First-principles data

## monoclinic SnGe3SeTe3 (space group Cm, no. 8)
SevenNet-0 (machine-learned potential) results
volume per atom: 28.6 Å^3/atom

## monoclinic RuMn3O8 (space group Pm, no. 6)
GGA-PBEsol results
remark: not the ground state; doubtful
density of states within about 0.4 eV of the Fermi energy: 0.260 states/eV per atom
near-EF spin polarization: 33.91 %
highest spin magnetic moment among all atomic sites: 2.458 Bohr magnetons

## tetragonal BaCaHf2O6 (space group P4/mmm, no. 123)
HSE results
theoretical minimum direct energy gap: 5.260 eV

## rhombohedral Hf2Nb3N5 (space group R-3m, no. 166)
GGA-PBE results
density of states within about 0.2 eV of the Fermi energy: 0.405 states/eV per atom